Computed values

| Compound | Symmetry | System | Method | Remark | WF [eV] |
|---|---|---|---|---|---|
| ordered W₀.₅Mo₀.₅Si₂(100) surface | C2/m, monoclinic | slab thickness = 11.7 Å | PBEsol | - | 4.52 |
| CuAl₆(100) surface | C2/m, monoclinic | slab thickness = 8.9 Å | PBE | - | 4.17 |
| C | - | sheet | HSE06 | doubtful | 4.29 |
| ReWS₄ | Pm, monoclinic | isolated sheet, 1 layer thick | LDA | - | 4.58 |
| Fe₃Co(010) surface | Immm, orthorhombic | slab thickness = 5.9 Å | LDA | - | 4.63 |
| NiB | Cmcm | (100) surface, 7.2 Å film | PBEsol | - | 5.14 |
| β1-NiZn(110) surface | P4/mmm, tetragonal | slab thickness = 5.7 Å | LDA | - | 4.57 |
| CoPt | - | slab model of the (001) surface, ~9 Å thick ({10-10} of the parent hexagonal lattice), outermost Pt replaced by Rh | PBEsol | - | 5.01 |
| ScInN2 | R-3m | (11-20) surface, 8.2 Å film | PBE | - | 4.00 |
| PtBi2 | P31m | (10-10) surface, 5.8 Å film | r2SCAN+SOC | - | 4.20 |
| MoSTe | P6₃mc, hexagonal | isolated sheet, 3-layer-thick film | r2SCAN+rVV10 | - | 3.37 |
| Mo₂Co₂Ni(110) surface | I4/mmm, tetragonal | slab thickness = 5.5 Å | LDA | - | 4.56 |